First-principles data

Ir3Ge7-type molybdenum antimonide by hybrid DFT (HSE06) -> average volume per atom 21.7 Å^3/atom